crystal; space group; functional; shear modulus G [GPa]; modulus of elasticity in tension [GPa]; Poisson's ratio (μ); mass per unit volume [g/cm³]; hydrostatic bulk modulus [GPa]; universal anisotropy index A^U
Sr2Mg3Ga2 intermetallic; C2/m, no. 12; DFT-r2SCAN; 19.5; 49.1; 0.26; 3.39; 33.4; 1.4
C15 NdMg2; -; DFT-r2SCAN; 21.0; 53.7; 0.28; 3.92; 40.5; 0.58
Sc5CSe4; I4/m, no. 87; DFT-r2SCAN; 54.2; 132; 0.22; 4.81; 78.3; 0.22
Y4SbS2; Cmcm, no. 63; DFT-r2SCAN; 41.6; 107; 0.28; 5.18; 81.2; 0.55